Calculated properties

| formula | space group | case | theory | remark | ⟨v_F⟩ [×10⁵ m/s] |
|---|---|---|---|---|---|
| D024 HfPd3 | P63/mmc | r2SCAN lattice parameters and atomic positions | r2SCAN+SOC | - | 6.17 |
| SrPtIn | Pnma | r²SCAN geometry, b < a < c setting | r2SCAN+SOC | - | 5.25 |
| Pd5CdAs | P4/mmm | r2SCAN lattice parameters and atomic positions | DFT-PBEsol | - | 6.72 |
| bcc V | - | r2SCAN lattice parameters and atomic positions | LAK | - | 4.79 |
| gamma-TiH | P42/mmc | r2SCAN lattice parameters and atomic positions | DFT-HSE06 | the lattice has imaginary phonons at 295 K in one or more functionals | 4.93 |
| CrB-type HfAl | Cmcm | geometry optimized at the r²SCAN level, axis convention a < c < b | r2SCAN+SOC | - | 5.89 |
| YNiGa4 | Cmcm | geometry optimized at the r²SCAN level, axis convention a < c < b | DFT-PBEsol | - | 6.99 |
| BaAg2Sn2 | I4/mmm | r2SCAN structure | r2SCAN+SOC | - | 8.81 |
| A15 V3Ir | - | r2SCAN lattice parameters and atomic positions | DFT-PBEsol | - | 3.72 |
| Al5W | P6322 | r2SCAN structure | LAK | - | 8.40 |
| L21 CuAuZn2 | - | r2SCAN lattice parameters and atomic positions | DFT-HSE06 | the lattice has imaginary phonons at 295 K in one or more functionals | 16.4 |
| Pt2Si | I4/mmm | r2SCAN structure | LAK | - | 12.3 |
| L21 Au2ZrIn | - | r2SCAN lattice parameters and atomic positions | LAK | - | 8.44 |
| SrIrIn4 | Pmma | relaxed using the r2SCAN functional, b the shortest axis and a the longest | DFT-HSE06 | - | 8.15 |
| La3Pd5Si | Imma | r2SCAN structure, axes a < c < b | DFT-HSE06 | - | 3.94 |
| Zr6CoAs2 | P-62m | r2SCAN structure | DFT-PBEsol | - | 3.01 |
| YWC2 | Pnma | r²SCAN geometry, b < a < c setting | LAK | - | 4.65 |
| Ca5Si3 | I4/mcm | r2SCAN structure | LAK | the structure isn't fully relaxed; its Fermi surface is small, so slight doping could change this greatly | 2.12 |
| Cd3In | Pm-3m | r2SCAN lattice parameters and atomic positions | r2SCAN+SOC | the lattice has imaginary phonons at 295 K in one or more functionals | 15.7 |
| HfCuGa | P63/mmc | r2SCAN structure | DFT-PBEsol | the lattice has imaginary phonons at 295 K in one or more functionals | 4.76 |
| CaPd2P2 | I4/mmm | r2SCAN lattice parameters and atomic positions | r2SCAN+SOC | - | 6.91 |
| LiCa2Si3 | Pnnm | r2SCAN structure, axes c < a < b | DFT-r2SCAN | - | 5.64 |
| EuGe2-type CaSi2 | - | r2SCAN lattice parameters and atomic positions | DFT-HSE06 | - | 7.59 |
| orthorhombic PtBi2 | - | crystal structure from r²SCAN, cell edges a, b, c in order of increasing length | DFT-HSE06 | without dispersion, so weakly bound layers or chains may lie too far apart | 6.08 |